Computed values

- polar Pca2₁ ZrO<sub>2</sub> with cation-site fractions of 12.5% La and 6.25% Mo, cell and ions relaxed to zero stress, single Zr<sub>26</sub>La<sub>4</sub>Mo<sub>2</sub>O<sub>64</sub> SQS cell: r2SCAN+rVV10 mean Born effective charge of La 4.38 e, mean Born effective charge of Zr 5.41 e, mean Born effective charge of Mo 6.13 e, mean Born effective charge of O -2.66 e